HSE06 predicts that wurtzite ZnO with Na on 4.17% of the cation sites and Al on 4.17% of the cation sites (stress-free, one quasi-random Zn44Na2Al2O48 cell, single domain) (remark: the same calculation in r2SCAN+rVV10 missed its lab check) has a piezoelectric tensor component d33 of 10.0 pm/V, a piezoelectric tensor component d31 of -4.8 pm/V, a piezoelectric tensor component d15 of -9.9 pm/V and a film piezoelectric modulus d33,f under substrate clamping, along c of 5.42 pm/V. r2SCAN+rVV10 gives the reaction [C6H6N]* + Mo(C6H6)2 → [C6H6N]Mo(C6H6)* + C6H6 at a full inhibitor layer of aniline (bound by aniline → C6H6N* + ½ H2; 4.5 per nm²), less one molecule per cell, on pristine TiN(100) (supercell area of 1.78 nm²) (remark: not checked against measurements; a structure isn't fully relaxed; other bonds change too) a ΔE_rxn (separated reactants → separated products) of 1.38 eV. PBE0-D3(BJ)//ωB97X-D3(BJ) gives the gas-phase dissociation CoMe2 → CoMe + CH3 (remark: not checked against measurements) a BDE(0 K) of 2.11 eV. r2SCAN predicts that tantalum (space group Im-3m) (under uniaxial compression along [110], all other stress components relaxed) has a transverse strain along [001] at 11.2% compressive strain of 7.8 %, a transverse strain along [001] at 12% compressive strain of 9.0 %, a transverse strain along [001] at 12.5% compressive strain of 9.9 %, a transverse strain along [001] at 13% compressive strain of 10.7 % and a transverse strain along [001] at 14% compressive strain of 12.6 %. HSE06 gives Al on Ga's site next to a vacancy of Ga in beta-Ga2O3 (space group C2/m) (charge -1, spin 1, on the Ga site with 4 O at a mean 1.84 Å and the Ga site with 4 O at a mean 1.84 Å, about C2h symmetry, nucleus: Ga with 6 O at 1.92 to 2.11 Å, 3.46 Å from the atom with the most spin, mean of 2 alike) (remark: the isotropic part lacks core polarization) an A_iso(⁶⁹Ga) of -1.08 MHz and a Ga-69 dipolar hyperfine constant A_dip (A∥ = A_iso + 2A_dip) of 0.21 MHz. ωB97M-V without VV10//ωB97X-D3(BJ) predicts that gaseous GaMe2(nPr) (name: dimethyl(propyl)gallium) has a μ_tot of 0.20 D. r2SCAN predicts that off-center Cl on Mo's site in Mo3Si (space group Pm-3n) has a relaxation volume in a 216-site supercell of 3.5 Å3, a distance from the point-defect atom to the closest molybdenum atom of 2.37 Å, an off-centre displacement of the Cl defect atom from its site of 0.71 Å and a net atomic charge of the Cl defect atom from Bader analysis of -0.82 e. B2GP-PLYP-D3(BJ)//ωB97X-D3(BJ) gives gaseous PH2Et (name: ethylphosphine) a vertical ionization energy of 9.38 eV.